| crystal | symmetry | system | functional | remark | result |
|---|---|---|---|---|---|
| the gas-phase dissociation RuO2F → RuOF + O | - | - | ωB97M-V//ωB97X-D3(BJ) | not checked against measurements; unsure, as CCSD(T) disagrees; a ground state's spin is unsure | D_0 4.29 eV |
| [Ni(HO2)3(H2O)3]⁻ anion in water | - | octahedral, triplet, ligand bound by 3 O, protonated at O ×3; ligand, in any protonation state: peroxide | B3LYP-D4/C-PCM with no outer waters | - | shortest nickel–ligand oxygen bond distance 2.039 Å; longest bond length from Ni to the ligand's O 2.048 Å; shortest bond distance between nickel and an aqua ligand 2.139 Å; longest Ni–OH2 bond length 2.187 Å |
| monoclinic InGaZnO4 | P2/m, monoclinic | Li_Zn-H_i associate, no cation disorder, net spin moment per supercell 1 μB in charge state +1 and 0 μB in charge state 0 | HSE06 + one-dimensional multiphonon theory | from an extrapolated curve; such values missed their lab check badly, and real capture can be far faster | hole capture cross-section σ_p at 300 K via direct multiphonon emission, defect charge q = 0 before capture 3.8e-17 cm²; hole capture cross-section σ_p at 150 K via direct multiphonon emission, defect charge q = 0 before capture 2.8e-18 cm²; hole capture cross-section σ_p at 450 K via direct multiphonon emission, defect charge q = 0 before capture 1.2e-16 cm²; hole trapping coefficient at 300 K via direct multiphonon emission, trap charge state 0 prior to capture 3.1e-10 cm³/s; activation energy of the hole capture cross section near 300 K for charge state 0 0.09 eV |
| gaseous GaCl(OiPr) | - | name: chloro(isopropoxo)gallium | CCSD(T)//ωB97X-D3(BJ) | not checked against measurements; the ion is at best metastable | adiabatic IE 7.43 eV |
| amorphous Ru65C35 | - | melt-quenched | DFT (PBEsol) | some light atoms bonded to each other; not fully relaxed; a learned potential made the glass | dens. 10.3 g/cm3 |
| polar orthorhombic HfO2 | Pca21, orthorhombic | point defect H_i, C1-symmetric defect with net charge +1 | HSE06 at r²SCAN's lattice | - | hydrogen–oxygen bond distance in the defect center 0.970 Å; d(H···O) from the defect H to the closest acceptor it faces 1.969 Å |
| amorphous In-Ga oxide (In:Ga = 1:1) | - | Ga atom (bonded to 4 O; 3.05 Å from the defect) at interstitial H (charge -1; as H on metal; nearest metals Ga at 1.7 Å, Ga at 2.2 Å, In at 2.3 Å, In at 2.9 Å and Ga at 3.1 Å) | HSE06 on r²SCAN geometries | such values missed their lab check; a learned potential made the glass; usually not the lowest form at this charge; includes a lasting rearrangement of the glass | ⁷¹Ga quadrupole coupling C_Q (eQV_zz/h) 12.4 MHz |
| tetragonal (P42/nmc) HfO2 with La on 9.38% of the cation sites and P on 9.38% of the cation sites | - | stress-free, one quasi-random Hf26La3P3O64 cell | r²SCAN+rVV10 | the tetragonal cell is distorted, and is tetragonal only on average | mass density ρ 9.363 g/cm3; effective frequency of the polar lattice vibrations 241 cm⁻¹ |
| reaction CHC* → CH* + C* on Ru(0001) precovered with 3.9 CO per nm² | - | surface cell area 1.02 nm² | harmonic transition-state theory on optB88-vdW//rev-vdW-DF2 | the same calculation in rev-vdW-DF2 missed its lab check on clean surfaces' barriers | log10 k_fwd (s⁻¹) at 200 °C 2.2; log10 k_fwd (s⁻¹) at 300 °C 4.0; log10 k_fwd (s⁻¹) at 400 °C 5.4; log10 of the reverse rate coefficient in s⁻¹ per surface site at 300 °C, for unit coverages of the reacting species 2.3 |
| aqueous cleavage of the Si-H bond of Si(OSiH3)3-H (a cluster model of silicon's native oxide) by HF with HCl | - | 1 mol dm⁻³ preassociated etchant, 3 further water molecules treated explicitly, direct adduct-free route, not the lowest-lying one located | r²SCAN-D4/SMD//B3LYP-D4 | this method missed its lab check | Gibbs energy of activation at 25 °C taken as the largest increase from the reactants or any preceding minimum 89.4 kJ/mol |
| clean GaAs(001)-β2(2×4) | - | reaction Al(CH3)3(g) → Al(CH3)2* + CH3* (dissociative adsorption) at the two atoms of one dimer (bare As and bare As), the dimer is a top one, 2.55 nm² cell | transition-state theory on HSE06-D3(BJ)//r²SCAN+rVV10 | r2SCAN+rVV10 missed its lab check on barriers; a higher saddle may lie on the way | common logarithm of the barrier-crossing frequency per free site, in s⁻¹, from the gas at 1 Torr and 400 °C -4.2; common logarithm of the barrier-crossing frequency per free site, in s⁻¹, from the gas at 1 Torr and 550 °C -3.3; common logarithm of the barrier-crossing frequency per free site, in s⁻¹, from the gas at 1 Torr and 700 °C -2.6; log10 k_ads→TS (k in s⁻¹) at 400 °C -0.8; log10 k_ads→TS (k in s⁻¹) at 550 °C 1.8; log10 k_ads→TS (k in s⁻¹) at 700 °C 3.6 |
| the gas-phase dissociative ionization e⁻ + AlF3(C2H4) → AlF2(C2H4)⁺ + F + 2 e⁻ | - | - | r²SCAN-D4//ωB97X-D3(BJ) | not checked against measurements | thermochemical threshold at 0 K 13.63 eV |
| aqueous conversion of [Cu(C2H2N3)(H2O)5]⁺ (octahedral, doublet, ligand bound by 1 ring N) to [Cu(C2H3N3)(OH)(H2O)2]⁺ (square planar, doublet, ligand bound by 1 ring N, protonated at ring N) | - | balanced by liquid water; ligand, in any protonation state: 1,2,4-triazole | LC-ωPBE-D3(BJ)/SMD//B3LYP-D4 with no outer waters | not checked against measurements | ΔG°(25 °C) -7.9 kJ/mol |
| pair of neutral H and He atoms in vacuum | - | ΔE = E_pair − ΣE_atom, lowest electronic state identified | scalar-relativistic Hartree-Fock | not checked against measurements | interaction energy at a separation of 0.05 Å 468.7 eV; interaction energy at a separation of 0.07 Å 306.8 eV; interaction energy at a separation of 0.1 Å 188.0 eV; interaction energy at a separation of 0.125 Å 134.5 eV; interaction energy at a separation of 0.15 Å 100.3 eV; interaction energy at a separation of 0.2 Å 60.37 eV |
| In2O3 (amorphous) | - | In atom (bonded to 5 O; 3.82 Å from the defect) at an O vacancy holding one H (charge +1; as H on metal; the missing O was bonded to 3 In; nearest metals In at 2.2 Å, In at 2.2 Å, In at 2.3 Å, In at 3.8 Å and In at 3.8 Å) | HSE06 on r²SCAN geometries | such values missed their lab check, which had only other elements; a learned potential made the glass; the sign means little, as η is near 1 | ¹¹⁵In quadrupole coupling C_Q (eQV_zz/h) -186 MHz |
| Si(100)-(2×1) slab fully F-capped at the dimers, one F per dimer atom | - | etch step (*Si)GeF3 + *Si-F → *Si + *Si + GeF4(g) (GeF4 leaving, with a neighbour's F; once the site has reacted with 2 F2; Ge in place of the reacting Si atom), 1.18 nm² surface cell | HSE06-D3(BJ)//r²SCAN+rVV10 | r2SCAN+rVV10 missed its lab check on desorption | reaction energy to the separated products 2.31 eV; product desorption energy 0.45 eV |
| the gas-phase reaction SiH2(NMe2)2 + NH3 → SiH(NH2)(NMe2)2 + H2 | - | - | r²SCAN-D4//PBE0-D3(BJ) | not checked against measurements; the barrier from the reactants' complex may be much higher | enthalpy of activation at 298 K (one step, relative to separated reactants) 126.6 kJ/mol |
| vapor-phase exchange reaction of NbI5 with SiH3N(CH3)2 yielding Nb(N(CH3)2)I4 and SiH3I | - | - | transition-state theory with Eckart tunneling on PW6B95-D3(BJ)//ωB97X-D3(BJ) | not checked against measurements | log10 of the bimolecular rate constant in cm³/(molecule·s) at 100 °C (high-pressure limit) -21.9; log10 of the bimolecular rate constant in cm³/(molecule·s) at 200 °C (high-pressure limit) -20.8; log10 of the bimolecular rate constant in cm³/(molecule·s) at 300 °C (high-pressure limit) -20.1; log10 of the bimolecular rate constant in cm³/(molecule·s) at 400 °C (high-pressure limit) -19.5 |
| gas-phase dissociation PtCp(OH) → Pt(OH) + Cp | - | - | r²SCAN-D4//ωB97X-D3(BJ) | not checked against measurements | D_0 3.41 eV |
| WSi2 | I4/mmm | dissolved Mg, rich limits set by the pure elements or spontaneous vacancies, ignoring other compounds | DFT (r2SCAN) | not checked against measurements; may not be converged with the cell's size; this route is in doubt | Q_int (equilibrium, W-rich, from the most stable site) 8.51 eV; Q_int (equilibrium, Si-rich, from the most stable site) 8.04 eV |
| amorphous SiO2 with 1.4 free OH per nm² | - | one impact of a neutral 35 eV Ar atom, incident along the normal, aimed at a point 0.1 Å from the highest Si atom, on a line that passes 1.28 Å from O at the top and 1.96 Å from H 0.1 Å above the top, slab at 0 K | r²SCAN molecular dynamics | one trajectory, not a mean; a learned potential made the glass | highest recoil energy among the slab's hydrogen atoms 0.56 eV |
| acac adsorbed on Co/Si-terminated CoSi2(110) | - | acac: acetylacetonate | optB88-vdW//rev-vdW-DF2 | the same calculation in rev-vdW-DF2 missed its lab check | energy of formation from CH4(g), H2O(g) and H2(g) 3.37 eV |
| TaN | P-6m2 | WC-type structure, in uniaxial strain normal to (0001), lateral lattice held | DFT (r2SCAN) | - | stored elastic energy at 1.2% elongation 4.0 meV/atom; stored elastic energy at 3% elongation 24.5 meV/atom; stored elastic energy at 6% elongation 92.7 meV/atom; stored elastic energy at 9% elongation 197.7 meV/atom; stored elastic energy at 12% elongation 333.6 meV/atom |
| isolated Cu adatom on Cu(111) with 0.25 ML of Bi substituted into the surface layer | - | - | transition-state theory on PBEsol with r²SCAN+rVV10's prefactor | not checked against measurements; the added element's arrangement is assumed; the prefactor is assumed, and may be tenfold off | single-path rate of place exchange between adatom and surface atom at 25 °C 0.22 s⁻¹; single-path rate of place exchange between adatom and surface atom at 100 °C 90 s⁻¹; single-path rate of place exchange between adatom and surface atom at 250 °C 86000 s⁻¹; single-path rate of place exchange between adatom and surface atom at 400 °C 3.8e+06 s⁻¹ |
| organosilicate glass (SiCOH) with two methyl groups to three Si (modelled as Si27C18O45H54) | - | reaction Si-CH3 + CH3OH → Si-OCH3 + CH4 of one molecule with one Si-CH3 bond, at one 1.84 Å bond picked for a low transition state and for a low product, with the attacked Si bonded to 3 O and 1 C, and the leaving C to 3 H and 1 Si at angles of 109°, 112° and 112° to the bond, with the molecule beside it, before it reacts | r²SCAN+rVV10 | the glass is a bond-switching model | Bader charge on Si at the site of attack 3.16 e; net Bader charge on the departing C -0.72 e; net atomic charge of the molecule's O from Bader analysis -1.18 e; Bader charge of the transferred hydrogen 0.62 e |
| bare TiN(100) | - | HfCl4 adsorbed, 1.16 nm² cell | rev-vdW-DF2//r²SCAN+rVV10 | not checked against measurements | adsorption energy of the intact molecule, negative when bound -3.20 eV |
| gaseous InMe2Cl | - | name: chlorodimethylindium | ωB97X-D3(BJ) | - | Hirshfeld charge q(In) 0.63 e; sum of Hirshfeld atomic charges within each CH3 ligand -0.15 e; Hirshfeld charge q(Cl) -0.33 e |
| polar dissociation of an isolated IrO2(OH) molecule to IrO2⁺ and OH⁻ by electron impact | - | - | PBE0-D3(BJ)//ωB97X-D3(BJ) | not checked against measurements | thermochemical threshold at 0 K 12.53 eV |
| step in which adsorbed AlI2 and adsorbed NiCl2 react to give adsorbed AlClI2 and adsorbed NiCl on Al/Ni-terminated NiAl(110) | - | - | r²SCAN+rVV10//rev-vdW-DF2 | this method puts whole depositions too far uphill; a pose with a barely broken bond is lower | reaction energy with each species adsorbed separately -0.06 eV |
| Tb-doped tetragonal (P42/nmc) ZrO2 with Tb on 6.25% of cation sites and compensating vacancies on 1.56% of O sites | - | fully relaxed, single Zr30Tb2O63 SQS | r²SCAN+rVV10 | not checked against measurements | bulk modulus (Voigt–Reuss–Hill average) 194 GPa; shear modulus (Voigt–Reuss–Hill average) 77 GPa |
| amorphous oxide with a metal composition of In:Ga:Zn = 1:1:4 | - | 12 O atoms (those within 4 Å of the defect) at interstitial H (charge -1; as H on metal; nearest metals Zn at 1.6 Å, Zn at 1.7 Å, Zn at 2.9 Å, Ga at 3.2 Å and In at 3.5 Å) | DFT (r2SCAN) | not checked against measurements; a learned potential made the glass; usually not the lowest form at this charge; includes a lasting rearrangement of the glass; without the cell's charged background, about 0.2 eV higher per unit of positive charge | initial-state ⟨E_B(defect) − E_B(no defect)⟩ for the O 1s level of the same atoms -0.05 eV |
| gaseous BHCl | - | name: chlorohydridoboron | binary-encounter-Bethe (BEB) theory on Hartree-Fock orbitals with an ωB97M-V threshold | not checked against measurements | ionization rate constant K_iz for Maxwellian electrons at T_e = 2 eV 2.1e-16 m³/s; ionization rate constant K_iz for Maxwellian electrons at T_e = 3 eV 1.4e-15 m³/s; ionization rate constant K_iz for Maxwellian electrons at T_e = 5 eV 8.2e-15 m³/s; ionization rate constant K_iz for Maxwellian electrons at T_e = 10 eV 4.1e-14 m³/s |